Computed values

Calculations on the Mg impurity in a Σ3 [11̄0](112) symmetric tilt boundary of FCC Al (substitutional at Al site, 1.28 solute atoms/nm²) with r²SCAN (remark: the solute changed the boundary's structure) yield a nearest-neighbour Mg–Al spacing (minimum) of 2.83 Å and a GB expansion along the plane normal, referenced to the clean GB of -0.18 Å.